First-principles data

Q: What does rev-vdW-DF2 give for the CHCHCC/Cu(111) adsorption system?
A: The shortest bond from adsorbate C to surface Cu is 1.92 Å, the longest C-C bond length within the adsorbate is 1.42 Å and the C-H bond length within the adsorbate is 1.10 Å.